Computed values

According to r2SCAN meta-GGA, LiNiI3 (R3c, rhombohedral) has a largest atomic magnetic moment of 1.38 μB, a saturation magnetisation μ_0M_s of 0.00 T and a ferromagnetic stabilization energy relative to the lowest competing magnetic order of -99 meV per magnetic atom.